{"formula": "Ge-Si bond oxidation by H2O2 + HF in water (SiGe, cluster model Ge(OH)3-SiH3)", "case": "microsolvated by 3 additional waters, 1 M etchant with its components preassociated, oxidation via a stepwise route", "xc": "LC-ωPBE-D3(BJ)/SMD//B3LYP-D4", "remark": "this method missed its lab check; in ωB97M-V/SMD it lies below a neighboring minimum, so is no barrier from that side", "Gibbs free energy change at 25 °C from the separated reactants to the third transition state (2 H transfers) [kJ/mol]": 25.6}
{"formula": "Ge", "case": "aluminum–nitrogen complex (Al(Ge)–N(Ge)), ground-state configuration in each charge state", "xc": "r2SCAN", "lowest eigenvalue of the elastic dipole tensor in charge state 0 (positive for lattice expansion) [eV]": -12.3, "middle principal value of the elastic dipole tensor P_ij at q = 0 (positive = expands the crystal) [eV]": -11.1, "elastic dipole tensor, max. principal value (q = 0, > 0 for expansion) [eV]": -11.1}